DFT results

Compound; Symmetry; Case; Method; Remark; Isotropic ⁶⁷Zn hyperfine coupling a [MHz]; Axial ⁶⁷Zn hyperfine coupling b (A∥ = a + 2b) [MHz]
zinc oxide; -; Fe_{Zn} center, charge +1, spin 5/2, about C3v symmetry, nucleus: Zn with 4 O at 1.95 to 2.04 Å, 3.24 Å from the atom with the most spin, mean of 3 alike; PBEsol on HSE06 geometries; the isotropic part lacks core polarization; 0.83; 0.26
IGZO; No. 10; O_{i} center, Ga and Zn ordered in rows, charge -1, spin 1/2, about Cs symmetry, nucleus: Zn with 5 O at 1.96 to 2.15 Å, 1.96 Å from the atom with the most spin, mean of 2 alike; PBEsol on HSE06 geometries; "this charge is never the stable one; the state is in doubt; the isotropic part lacks core polarization"; -15.6; 0.67